amorphous Si$_{40}$C$_{44}$H$_{60}$ (SiC:H, [H] = 42 at.%), reaction Si-C + NH3 → Si-NH2 + H-C of one molecule with one Si-C bond, at one 1.9 Å bond picked as typical, with the attacked Si bonded to 4 C, and the leaving C to 2 H and 2 Si at angles of 106°, 108° and 109° to the bond, before the molecule comes | r²SCAN+rVV10 (remark: the glass is a bond-switching model) | Bader charge on Si at the site of attack 2.76 e | AIM charge on the departing carbon atom -1.39 e
bare buckled-dimer Si(100), p(2×2) cell, following bromine adsorption to 5.1 × 10¹⁴ cm⁻², 1.18 nm^2 surface supercell | r²SCAN+rVV10 (remark: from a provisional projection) | ICOHP_avg,before of retained Si–Si back bonds for surface Si that ends up bonded to 1 added Br -5.59 eV | mean ICOHP of the intact Si–Si back bonds after modification, for surface Si bonded to 1 added Br -5.27 eV
bare Ru(0001), reaction Hf(OtBu)4 → Hf(OtBu)3* + OtBu* (Hf(OtBu)4 = tetrakis(tert-butoxo)hafnium), 1.57 nm² cell, gas at 10 Pa | transition-state theory on r²SCAN+rVV10 (remark: this method missed its lab check on sticking probabilities; a lower path may exist; crowded by its periodic images; the saddle may be that of another motion) | log10 of the net rate per site in s⁻¹ at 150 °C, ignoring competing reactions 4.1 | log10 of the net rate per site in s⁻¹ at 250 °C, ignoring competing reactions 4.0 | log10 of the net rate per site in s⁻¹ at 350 °C, ignoring competing reactions 3.9 | log10 of the net rate per site in s⁻¹ at 450 °C, ignoring competing reactions 3.7
P21/c phase of Hf$_{0.25}$Zr$_{0.75}$O$_{2}$, zero pressure, one Zr$_{24}$Hf$_{8}$O$_{64}$ SQS | HSE06 (remark: not checked against measurements) | ⟨ε$_{∞}$⟩ 4.45
gaseous NiF(dmamp)⁺, doublet, cation of: (1-dimethylamino-2-methyl-2-propoxo)fluoronickel | ωB97M-V//ωB97X-D3(BJ) | electronic energy of the quartet relative to the doublet 0.43 eV
carbon-depositing step CNH$_{2}$* → NH$_{2}$* + C* on mixed cobalt/silicon-terminated CoSi(100) | rev-vdW-DF2 (remark: this method missed its lab check) | E$_{a}$ from the adsorbed reactant 1.36 eV
the aqueous cleavage of the Si-N bond of Si(NH2)3-NH2 (a cluster model of silicon nitride) by H2PO4⁻, 3 further explicit waters, etchant at 1 mol/L, associative path | LC-ωPBE-D3(BJ)/SMD//B3LYP-D4 (remark: this method missed its lab check) | ΔG$_{RC}$ relative to isolated reactants (T = 25 °C) 4.6 kJ mol⁻¹ | relative Gibbs energy of TS1 (Si-O formation, 25 °C, separated reactants taken as zero) 25.8 kJ mol⁻¹ | ΔG of the first intermediate (adduct) vs. separated reactants at 25 °C -26.3 kJ mol⁻¹ | Gibbs free energy change from the separated reactants to the second intermediate, an adduct, at 25 °C -25.6 kJ mol⁻¹ | Gibbs free energy change ΔG on going from the separated reactants to the second TS (Si–N scission) at 25 °C -13.2 kJ mol⁻¹ | product-complex free energy at 25 °C, referenced to the free reactants -95.1 kJ mol⁻¹
β-Si3N4(0001) with 6.0 OH and 6.0 NH per nm², etch step (*N)2(*NH)SiF + H2O(g) → (*N)2SiF(OH)···*NH2 (H2O adding across the Si-N back bond (to *NH)), 1.50 nm² cell | transition-state theory on HSE06-D3(BJ)//r²SCAN+rVV10 with a CCSD(T) cluster correction (remark: r2SCAN+rVV10 missed its lab check on barriers; the surface is metastable, as it has a lower form) | log10 reaction rate (s⁻¹ per free site, from gas, 1 Torr, 25 °C) -23.5 | log10 reaction rate (s⁻¹ per free site, from gas, 1 Torr, 250 °C) -12.6 | log10 reaction rate (s⁻¹ per free site, from gas, 1 Torr, 600 °C) -6.7 | log10 of the rate constant in s⁻¹ for reaction from the adsorbed state at 25 °C -20.8 | log10 of the rate constant in s⁻¹ for reaction from the adsorbed state at 250 °C -6.7 | log10 of the rate constant in s⁻¹ for reaction from the adsorbed state at 600 °C 0.8
an extra Al atom in amorphous SiO2 with one OH group to six Si, charge +2, mean over cells' lowest sites | r2SCAN (remark: this method missed its lab check; the glass is a bond-switching model) | separation of the aluminum atom from its closest neighbor 1.81 angstrom
substitutional Cl at a top-layer Al site of the Al-terminated Al3Ti(110) surface, Cl does not stay on-site when relaxed | r²SCAN+rVV10 on rescaled rev-vdW-DF2 geometries (remark: the same calculation in rev-vdW-DF2 missed its lab check on pure metals) | substitution energy ΔE$_{sub}$ (Cl source: HCl gas minus 0.5 H$_{2}$, Al sink: solid Al) -0.44 eV | segregation energy relative to the equivalent site 5.4 Å below the surface (negative if this site is favored) -2.97 eV
a-InGaZnO (In:Ga:Zn = 2:3:1), O atom (neighbours Ga at 1.86 Å (which has 4 O), Ga at 1.87 Å (4 O), Ga at 1.88 Å (3 O); 3.61 Å from the defect) at an O vacancy holding one H (charge 0; as H on metal; the missing O was bonded to 1 In, 1 Ga and 1 Zn; nearest metals In at 1.9 Å, Zn at 2.1 Å, Ga at 2.3 Å, In at 3.3 Å and In at 3.4 Å) | LAK on r²SCAN geometries (remark: a learned potential made the glass; it may ionize in a larger cell; this form is never the stable one in HSE06) | N$_{s}$↑ − N$_{s}$↓ in the atom's PAW sphere 0.006 electrons | p component of the local spin magnetization in the PAW sphere 0.040 electrons
gaseous C3F8, name: octafluoropropane | B2GP-PLYP-D3(BJ)//ωB97X-D3(BJ) (remark: not checked against measurements; the ion is at best metastable) | adiabatic electron affinity (anion optimises to a greatly stretched structure) -0.11 eV | vertical detachment energy of the anion (strongly elongated geometry) 3.02 eV
IGZO [No. 10], interstitial hydrogen atom paired with a native oxygen interstitial, ordered cation arrangement, net magnetization 0 μB (q = +1), 1 μB (q = 0), local-minimum rather than ground-state structure for q = +1 | r2SCAN (remark: one charge is never the lowest (negative U); from an extrapolated curve; such values missed their lab check) | reorganization energy in charge state +1, from the optimized geometry of charge state 0 2.14 eV | reorganization energy in charge state 0, from the optimized geometry of charge state +1 3.05 eV
m-hafnium dioxide, interstitial hydrogen atom, lowest-energy configuration for each charge state | HSE06 (remark: it may have changed its form; not checked against measurements) | ε(+1/-1) − E$_{VBM}$ at -2% biaxial (001) strain 4.104 eV
Hf$_{5}$Si$_{3}$ [No. 193] | r²SCAN+rVV10//rev-vdW-DF2 | ΔH$_{f}$(298 K), harmonic approximation -0.806 eV atom⁻¹
an intermediate of the gas-phase protolysis RhCl(CO)2 + N2H4 → Rh(NH2NH)(CO)2 + HCl, singlet, whose only reacting bonds are the old H-N and the new Rh-N | ωB97X-D3(BJ) | S$_{rel}$ (298 K, 1 bar, separated reactants as zero) -178.6 J/(mol K) | internuclear distance R(Cl–H) of the additional bond between the two reactant fragments 2.00 angstrom | order of the additional chlorine-hydrogen bond between the two reacting species from Mayer analysis 0.26 | overall charge on the first reactant's atoms by Hirshfeld (stockholder) partitioning -0.31 e
H2 adsorbed on bare θ-TaN(0001), ending in Ta, coverage 1.12 per nm², reacted: split into 2 × H (on Ta), 1 H-H bond opened | RPBE (remark: the same calculation in r2SCAN+rVV10 missed its lab check; the surface is metastable, as it has a lower form) | reactive adsorption energy relative to the gas-phase molecule (negative = exothermic) -2.36 eV
gas-phase reaction Zn(OiPr)2 + HF → ZnF(OiPr) + iPrOH | transition-state theory on PBE0-D3(BJ) (remark: not checked against measurements; the saddle lies below the separated products; the reactants first form a complex; the barrier from the reactants' complex may be much higher) | decadic logarithm of the rate per molecule (s⁻¹) at T = 400 °C with 100 Pa of the co-reactant 6.5
wurtzite Al$_{0.75}$Sc$_{0.25}$N with Zn on 4.17% of the cation sites and O on 4.17% of the anion sites, zero stress, single Al$_{34}$Sc$_{12}$Zn$_{2}$N$_{46}$O$_{2}$ SQS, lowest-energy unconstrained switching path found, 48 f.u. reversed | HSE06 on r²SCAN+rVV10 geometries (remark: not checked against measurements) | energy barrier for polarization reversal 73.0 meV per formula unit
adsorbed W cluster of size n = 6 on Mo(110), no reaction with the surface | RPBE (remark: the same calculation in r2SCAN+rVV10 missed its lab check) | energy of the heaped or upright form less the flat-lying form 1.75 eV
RuF3 adsorbed on Al-terminated RuAl(100) | optB88-vdW//rev-vdW-DF2 (remark: the same calculation in rev-vdW-DF2 missed its lab check; some starts fell apart, so it may be short-lived) | adsorption energy, with more negative values meaning stronger binding -6.68 eV | ΔE$_{f}$ (vs. Ru(s), HF(g), H$_{2}$(g)) -2.57 eV
Br-covered Au(100) at a coverage of 8.9 Br atoms/nm², starting from the clean surface, 1.34 nm^2 surface supercell | RPBE//r²SCAN+rVV10 (remark: a rebuilt layer, which a real surface needn't reach; r2SCAN+rVV10 missed its lab check on level shifts) | electronic work function 5.87 eV | ΔΦ relative to the unmodified surface 1.02 eV
amorphous Al2O3 with 7.2 OH per nm², reaction [C5H7O2]* + AlMe2(OiPr) → Me* + [C5H7O2]AlMe(OiPr)* (AlMe2(OiPr) = isopropoxodimethylaluminium) at a full inhibitor layer of acetylacetone (enol) (bound by Hacac + OH* → C5H7O2* + H2O; 3.6 per nm²), 1.11 nm² cell | HSE06-D3(BJ)//r²SCAN+rVV10 (remark: not checked against measurements; a product has no bond to the surface, and might desorb; one patch of a glass that a learned potential made; the slab has a lower form) | adsorbed-product state energy with respect to the isolated reactants -2.44 eV
H at an interstitial site in amorphous Ga-Zn oxide (Ga:Zn = 1:1 at. ratio), structure 3, 162 atoms per cell | HSE06 (relaxed in HSE06) + transition-state theory with r²SCAN prefactors (remark: a learned potential made the glass; the activation energy is too high, to judge by measurements; the highest saddle's energy is only estimated) | log D (base 10, D in cm²/s) for the +1 charge state at 100 °C -18.2 | log D (base 10, D in cm²/s) for the +1 charge state at 200 °C -14.5 | log D (base 10, D in cm²/s) for the +1 charge state at 300 °C -12.0 | log D (base 10, D in cm²/s) for the +1 charge state at 400 °C -10.3
AlN(0001) with 0.75 ML NH$_{2}$ + 0.25 ML NH$_{3}$ on the surface Al atoms, acetic acid adsorbed, simulation cell cross-section 1.00 nm² | r²SCAN+rVV10 (remark: the polar slab has an unscreened field) | minimum interatomic distance between H of the adsorbed molecule and N of the substrate surface 1.60 angstrom | minimum interatomic distance between O of the adsorbed molecule and H of the substrate surface 2.27 angstrom | maximum O-H bond strain in the molecule on adsorption 8 % | net molecular charge in the adsorbed state (Bader partitioning) -0.10 e
pair of neutral Li and Ga atoms in vacuum, lowest electronic state found, interaction energy divided by the bare nuclear Coulomb repulsion | scalar-relativistic r²SCAN (remark: not checked against measurements) | screening function at an interatomic distance of 1.3 Å 0.00631 | screening function at an interatomic distance of 1.4 Å 0.00469 | screening function at an interatomic distance of 1.5 Å 0.00340 | screening function at an interatomic distance of 1.6 Å 0.00237 | screening function at an interatomic distance of 1.8 Å 0.000926 | screening function at an interatomic distance of 2 Å -0.000212
GeH(SiH$_{3}$)$_{2}$-GeH$_{3}$ in water, before reaction begins at the bond denoted by the dash | B3LYP-D4/C-PCM | length of the Ge–Ge bond to the leaving group 2.440 angstrom
AlCp adsorbed on Al-terminated θ-CuAl2(001) precovered with 10.9 Al per nm², cell cross-section 1.46 nm^2 | rev-vdW-DF2 | q$_{ads}$ (Bader) -0.28 e | adsorption-induced work function shift Δφ -0.37 eV | highest unscaled harmonic adsorbate frequency ω$_{max}$ 3136 cm-1
amorphous Y$_{2}$Si$_{2}$O$_{7}$ network, reaction Y-O + H2O → Y-OH + H-O of one molecule with one Y-O bond, reaction at one typical 2.31 Å bond, where the attacked Y has 7 O ligands and the departing O binds 1 Si and 2 Y at 87° and 127° to that bond | transition-state theory on r²SCAN+rVV10 (remark: not checked against measurements; a learned potential made the glass; other bonds change too; the search is unsure in glasses with a metal; the highest of 2 saddles; the H passes by way of another atom; includes the molecule's move from another atom, where it may react more easily; rough, as the saddle's unstable mode wasn't resolved; the attacked bond doesn't fully break; no tunnelling or back reaction) | log₁₀ k (k in s⁻¹, from the reactant complex, 400 °C) 7.5 | log₁₀ k (k in s⁻¹, from the reactant complex, 900 °C) 9.9
pre-reaction complex of the gas-phase protolysis MoCl$_{5}$ + CH$_{3}$CH(CH$_{3}$)OH → Mo(CH$_{3}$CH(CH$_{3}$)O)Cl$_{4}$ + HCl, multiplicity: doublet | PW6B95-D3(BJ)//ωB97X-D3(BJ) (remark: not checked against measurements) | ΔH(298 K) relative to separated reactants -75.1 kJ mol⁻¹
wz-GaN:Mg,Si with 16.7% Mg and 16.7% Si as percentages of all cation sites, zero stress, one Ga$_{32}$Mg$_{8}$Si$_{8}$N$_{48}$ SQS supercell, coherent switching path through the planar layered-hexagonal structure | LDA (remark: not checked against measurements) | energy barrier for polarization reversal 404.8 meV per formula unit | energy difference between the reversed and initial states at fixed dopant positions 2.7 meV per formula unit | ferroelectric polarization P$_{s}$ along c, half of the total reversal 2P_s 136.7 μC cm⁻²
perovskite-phase SrZrO$_{3}$, +1% biaxial strain in the (001) film plane, Pnma symmetry, pseudocubic axes a ≤ b, one domain, cell shape and volume fixed, 0 K | PBEsol (remark: not checked against measurements) | average static dielectric constant 41.3 | out-of-plane static κ 38.0 | static k-value in the a direction 42.9 | b-axis static dielectric constant 42.9 | static dielectric constant along c 38.0